First-principles data

PbGeAs$_2$ [No. 160]
functional: PBE+D3(BJ)
ρ$_{calc}$: 5.946 g/cm3
mean nearest-neighbour (NN) spacing: 2.528 Å
a: 3.978 Å
unit-cell parameter c: 26.27 Å
average Ge-site bond length (4 nearest neighbors): 2.507 Å

intermetallic Ta$_2$WMo$_2$ [No. 107], ε$_{biax}$ = +0.75% in the (001) plane
functional: PET-OMat-S (machine-learned potential)
total energy per atom referenced to zero strain: 2.364 meV/atom
average in-plane stress (σ$_{xx}$ + σ$_{yy}$)/2 (tensile > 0): 2.995 GPa

intermetallic TlInBi$_2$ [No. 123]
functional: MACE-MPA-0 (machine-learned potential)
lowest zone-centre optic mode frequency (negative when imaginary): 34.50 cm^-1

hafnium tungsten nitride HfWN$_2$ [No. 164], ε$_{biax}$ = -0.5% in the (10$\bar{1}$0) plane
functional: PBEsol
V/N: 10.6 Å³ per atom

CrFe4 [C2/m]
functional: MEAM (force field)
lowest zone-centre optic mode frequency (negative when imaginary): 135.0 cm^-1

Ba4PbTi5O15 [P4/mmm]
functional: LDA+U
calculated bandgap energy: 2.08 eV

Sr3MnTa2O9 [P-3m1]
functional: PBE+U
maximum site-projected spin moment: 4.580 μ_B

intermetallic Mo$_6$PtAl [No. 200], ε$_{biax}$ = +0.8% in the (110) plane
functional: PBEsol
total energy per atom referenced to zero strain: 2.589 meV/atom
average in-plane stress (σ$_{xx}$ + σ$_{yy}$)/2 (tensile > 0): 3.580 GPa

potassium thallium chromium oxide KTlCrO$_3$ [No. 63]
functional: r2SCAN
maximum site-projected spin moment: 1.920 μ_B

PbSeO$_3$ (lead selenite) [No. 11], +1% strain along the [100] axis, no transverse cell relaxation
functional: rev-vdW-DF2
m$_e$*: 0.49 mₑ

nickel tantalum oxide Ni$_4$Ta$_2$O$_9$ [No. 165]
functional: r2SCAN
net magnetic moment μ: 0.00 μB per atom

Mo$_2$Sn$_2$S$_7$Se [No. 156]
functional: PBE+D3(BJ)
density of electronic states g(E) within roughly 0.4 eV on either side of the Fermi level: 0.188 states/eV per atom